{"formula": "3C-SiC", "sg": "F-43m", "case": "Cd on C's site, charge +1, 3 unpaired electrons, no free-carrier scattering", "xc": "r2SCAN + T-matrix and Boltzmann transport", "remark": "this method missed its lab check on dopants that give free carriers; the defect's scattering is probably a little low; leaves out scattering by the defect's spin or reorientation; may not be converged in the phonon mesh", "threshold defect concentration (lowering the lattice thermal conductivity at 300 K by 10%) [cm⁻³]": 3.6e+18, "threshold defect concentration (lowering the lattice thermal conductivity at 300 K by 50%) [cm⁻³]": 4.9e+19}
{"formula": "α-Al2O3", "sg": "#167", "case": "P at the O position (PO), q = -1, without phonon-carrier scattering, orientational average", "xc": "HSE06 (partly with r2SCAN force constants) + T-matrix and Boltzmann transport", "remark": "the same calculation in r2SCAN missed its lab check on dopants that give free carriers; the defect's scattering is probably a little low", "threshold defect concentration (lowering the lattice thermal conductivity at 300 K by 10%) [cm⁻³]": 2.7e+19, "threshold defect concentration (lowering the lattice thermal conductivity at 300 K by 50%) [cm⁻³]": 4.4e+20}
{"formula": "zinc-blende GaSb", "sg": "F-43m", "case": "B on Sb's site, charge -2, no free-carrier scattering", "xc": "PBEsol (partly with r2SCAN force constants) + T-matrix and Boltzmann transport", "remark": "the same calculation in r2SCAN missed its lab check on dopants that give free carriers; the defect's scattering is probably a little low; the host's gap nearly or wholly closes in this functional", "threshold defect concentration (lowering the lattice thermal conductivity at 300 K by 10%) [cm⁻³]": 1.4e+19, "threshold defect concentration (lowering the lattice thermal conductivity at 300 K by 50%) [cm⁻³]": 2e+20}
{"formula": "c-BN", "case": "H at an interstitial site (H_i), defects of charge -1, ignoring scattering from mobile carriers", "xc": "PBEsol (partly with r2SCAN force constants) + T-matrix and Boltzmann transport", "remark": "the same calculation in r2SCAN missed its lab check on dopants that give free carriers; the defect's scattering is probably a little low", "threshold defect concentration (lowering the lattice thermal conductivity at 300 K by 10%) [cm⁻³]": 5.8e+18, "threshold defect concentration (lowering the lattice thermal conductivity at 300 K by 50%) [cm⁻³]": 1e+20}
{"formula": "β-Si3N4", "sg": "#176", "case": "O at an interstitial site (O_i), neutral defect, directionally averaged", "xc": "r2SCAN + T-matrix and Boltzmann transport", "remark": "this method missed its lab check; this method makes the pure crystal's conductivity far too high; a defect's relative effect may be much too large", "threshold defect concentration (lowering the lattice thermal conductivity at 300 K by 10%) [cm⁻³]": 1.5e+19, "threshold defect concentration (lowering the lattice thermal conductivity at 300 K by 50%) [cm⁻³]": 2.8e+20}
{"formula": "ZnInGaO4", "sg": "R3m", "case": "Y on Zn's site, ordered model, charge +1, no free-carrier scattering, averaged over directions", "xc": "r2SCAN + T-matrix and Boltzmann transport", "remark": "this method missed its lab check on dopants that give free carriers; the defect's scattering is probably a little low; the real, disordered material conducts heat much less well", "threshold defect concentration (lowering the lattice thermal conductivity at 300 K by 10%) [cm⁻³]": 4.2e+19, "threshold defect concentration (lowering the lattice thermal conductivity at 300 K by 50%) [cm⁻³]": 9e+20}
{"formula": "bixbyite In2O3", "case": "Nb at the In position (NbIn), indium site of C2 point symmetry, charge q = +2, scattering from mobile carriers omitted", "xc": "r2SCAN + T-matrix and Boltzmann transport", "remark": "this method missed its lab check on dopants that give free carriers; the defect's scattering is probably a little low", "threshold defect concentration (lowering the lattice thermal conductivity at 300 K by 10%) [cm⁻³]": 1.3e+20}
{"formula": "MgO", "sg": "Fm-3m", "case": "Cd on Mg's site, neutral", "xc": "PBEsol (partly with r2SCAN force constants) + T-matrix and Boltzmann transport", "remark": "the same calculation in r2SCAN missed its lab check", "threshold defect concentration (lowering the lattice thermal conductivity at 300 K by 10%) [cm⁻³]": 2.7e+19, "threshold defect concentration (lowering the lattice thermal conductivity at 300 K by 50%) [cm⁻³]": 4.6e+20}
{"formula": "GaN", "case": "O at an interstitial site (O_i), +1 charge state with 1 unpaired spin, without phonon-carrier scattering, isotropic average", "xc": "HSE06 (partly with r2SCAN force constants) + T-matrix and Boltzmann transport", "remark": "the same calculation in r2SCAN missed its lab check on dopants that give free carriers; the defect's scattering is probably a little low; leaves out scattering by the defect's spin or reorientation; from a small supercell, whose images affect the defect strongly", "threshold defect concentration (lowering the lattice thermal conductivity at 300 K by 10%) [cm⁻³]": 1.1e+19, "threshold defect concentration (lowering the lattice thermal conductivity at 300 K by 50%) [cm⁻³]": 1.7e+20}
{"formula": "Si", "case": "As at an interstitial site (As_i), defects of charge +1, ignoring scattering from mobile carriers", "xc": "PBEsol (partly with r2SCAN force constants) + T-matrix and Boltzmann transport", "remark": "the same calculation in r2SCAN missed its lab check on dopants that give free carriers; from a small supercell, whose images affect the defect strongly", "threshold defect concentration (lowering the lattice thermal conductivity at 300 K by 10%) [cm⁻³]": 2.7e+18, "threshold defect concentration (lowering the lattice thermal conductivity at 300 K by 50%) [cm⁻³]": 5.7e+19}
{"formula": "C", "sg": "Fd-3m", "case": "Fe on C's site, neutral", "xc": "r2SCAN + T-matrix and Boltzmann transport", "remark": "this method missed its lab check", "threshold defect concentration (lowering the lattice thermal conductivity at 300 K by 10%) [cm⁻³]": 1.6e+18, "threshold defect concentration (lowering the lattice thermal conductivity at 300 K by 50%) [cm⁻³]": 2.5e+19}
{"formula": "Ge", "case": "Cd substitutional (CdGe), defects of charge -2, ignoring scattering from mobile carriers", "xc": "HSE06 (partly with r2SCAN force constants) + T-matrix and Boltzmann transport", "remark": "the same calculation in r2SCAN missed its lab check on dopants that give free carriers", "threshold defect concentration (lowering the lattice thermal conductivity at 300 K by 10%) [cm⁻³]": 7.3e+18, "threshold defect concentration (lowering the lattice thermal conductivity at 300 K by 50%) [cm⁻³]": 1.9e+20}
{"formula": "beta-Ga2O3", "sg": "C2/m", "case": "Ca on Ga's site, octahedral Ga site, charge -1, no free-carrier scattering, averaged over directions", "xc": "r2SCAN + T-matrix and Boltzmann transport", "remark": "this method missed its lab check on dopants that give free carriers; the defect's scattering is probably a little low", "threshold defect concentration (lowering the lattice thermal conductivity at 300 K by 10%) [cm⁻³]": 8.5e+19}
{"formula": "GaP", "case": "Sn at the P position (SnP), defects of charge -1, ignoring scattering from mobile carriers", "xc": "HSE06 (partly with r2SCAN force constants) + T-matrix and Boltzmann transport", "remark": "the same calculation in r2SCAN missed its lab check on dopants that give free carriers; the defect's scattering is probably a little low", "threshold defect concentration (lowering the lattice thermal conductivity at 300 K by 10%) [cm⁻³]": 1.4e+18, "threshold defect concentration (lowering the lattice thermal conductivity at 300 K by 50%) [cm⁻³]": 3.3e+19}
{"formula": "tetragonal rutile SnO2", "case": "In at the Sn position (InSn), q = -1, without phonon-carrier scattering, orientational average", "xc": "HSE06 (partly with r2SCAN force constants) + T-matrix and Boltzmann transport", "remark": "the same calculation in r2SCAN missed its lab check on dopants that give free carriers; the defect's scattering is probably a little low", "threshold defect concentration (lowering the lattice thermal conductivity at 300 K by 10%) [cm⁻³]": 1.8e+20}
{"formula": "alpha-BeO", "case": "Ge at the Be position (GeBe), q = +2, without phonon-carrier scattering, orientational average", "xc": "r2SCAN + T-matrix and Boltzmann transport", "remark": "this method missed its lab check on dopants that give free carriers; the defect's scattering is probably a little low", "threshold defect concentration (lowering the lattice thermal conductivity at 300 K by 10%) [cm⁻³]": 5.7e+18, "threshold defect concentration (lowering the lattice thermal conductivity at 300 K by 50%) [cm⁻³]": 6.7e+19}